According to PET-OMat-S (machine-learned potential), ThCoPb (No. 189) has a bulk elastic modulus of 103 GPa.

According to MACE-MPA-0 (machine-learned potential), GdEuO2 (No. 160) has a bulk elastic modulus of 75 GPa.